Crystal & Space group & System & Theory & Remark & Result \\
\hline
B1 lead monoselenide & - & -2.4% biaxial strain parallel to (001) & LDA & - & strain energy 16.65 meV atom⁻¹; half-trace of the in-plane stress tensor (compression negative) -4.464 GPa \\
B1 barium monosulfide & - & +1.5% biaxial strain parallel to (111) & PET-OMat-S+D3(BJ) (machine-learned potential) & - & strain energy 3.034 meV atom⁻¹; half-trace of the in-plane stress tensor (compression negative) 0.980 GPa \\
BeZn2S3 & P3m1 & +3% biaxial strain in the (10-10) plane, other dimensions held & PET-OMat-S+D3(BJ) (machine-learned potential) & - & strain energy 18.46 meV atom⁻¹; half-trace of the in-plane stress tensor (compression negative) 5.261 GPa \\
zinc-blende BP & F-43m & +1.2% uniaxial strain along [111] & PET-OMat-S (machine-learned potential) & - & strain energy 1.794 meV atom⁻¹; stress along the uniaxial loading direction (positive for tension) 4.187 GPa \\
2H-LiNbS$_2$ & P6$_3$/mmc & uniaxially strained by -1% along [0001] & PBEsol & - & strain energy 0.739 meV atom⁻¹; stress along the uniaxial loading direction (positive for tension) -1.269 GPa \\
wurtzite GaN & P63mc & +1.6% biaxial strain in the (11-20) plane & PET-OMat-S (machine-learned potential) & - & strain energy 6.938 meV atom⁻¹; half-trace of the in-plane stress tensor (compression negative) 5.785 GPa \\
Al & Fm-3m & +0.75% biaxial strain in the (001) plane & PBEsol & doubtful: the k-mesh, or the interpolation on it, may be too coarse & strain energy 1.350 meV atom⁻¹; half-trace of the in-plane stress tensor (compression negative) 1.547 GPa \\
cubic aluminum monophosphide & - & -0.5% biaxial strain parallel to (001) & GFN1-xTB (tight binding) & - & strain energy 0.323 meV atom⁻¹; half-trace of the in-plane stress tensor (compression negative) -0.513 GPa \\
rock-salt barium monoselenide & - & -1% biaxial strain parallel to (001) & SevenNet-0+D3(BJ) (machine-learned potential) & - & strain energy 2.306 meV atom⁻¹; half-trace of the in-plane stress tensor (compression negative) -1.068 GPa \\
α-anhydrous beryllium sulfate & - & -2.4% biaxial strain parallel to (001) & PET-MAD-S 1.6 (machine-learned potential) & - & strain energy 2.068 meV atom⁻¹; half-trace of the in-plane stress tensor (compression negative) -1.207 GPa \\
PdTe2 & P-3m1 & -1.5% uniaxial strain along [11-20] & PET-MAD-S 1.6 (machine-learned potential) & - & strain energy 1.314 meV atom⁻¹; stress along the uniaxial loading direction (positive for tension) -1.053 GPa \\
magnesium aluminium oxide spinel & Fd$\bar{3}$m & biaxially strained by -4.5% in the (001) plane, cell otherwise fixed & PBEsol & - & strain energy 57.13 meV atom⁻¹; half-trace of the in-plane stress tensor (compression negative) -22.91 GPa \\